Computed values

- hydroxylated (101) face of α-cristobalite SiO2 with 4.9 OH nm⁻² present as single silanols, band of the Si-O stretch of OH bonded to Si (mixed with the motion of the slab's own bonds; the lower in wavenumber of 2 such; one mode per cell) at the reacting site after the step O-H* + SiMe2(NMe2)2 → O-SiMe(NMe2)2* + CH4, slab model with a cell area of 1.6 nm²: rev-vdW-DF2 (remark: not checked against measurements; the product may have lower forms) infrared band strength per cell for out-of-plane polarisation 26 km/mol
- Si(110) covered with hydrogen except at the reacting site, band of the rock of SiH3 bonded to Si (2 modes per cell) at the reacting site before the step SiH3* → SiH* + H2(g) (at two bonded surface atoms (Si-SiH3 and Si-H)), slab model with a cell area of 1.3 nm²: GGA-PBEsol (remark: not checked against measurements) infrared band strength per cell for out-of-plane polarisation 1.4 km/mol